First-principles data

r2SCAN shifted to the HSE06 gap gives alpha′H-dicalcium silicate a threshold energy for direct absorption of 1 per micrometer of 6.71 eV, a calculated E_onset − E_g of 0.52 eV, a threshold energy for direct absorption of 10 per micrometer of 7.40 eV, a direct absorption coefficient at 589 nm of 0.00 per μm and an ideal solar cell efficiency for a 0.5 μm thick absorber with direct absorption only of 0.0 %.
DFT (r2SCAN) gives La3Au4Sn2 in C2/m an interband imaginary permittivity ε″ at 0.5 eV of 30, an interband imaginary permittivity ε″ at 0.75 eV of 41, an interband imaginary permittivity ε″ at 1 eV of 36, an interband imaginary permittivity ε″ at 1.25 eV of 30, an interband imaginary permittivity ε″ at 1.5 eV of 24 and an interband imaginary permittivity ε″ at 2 eV of 18.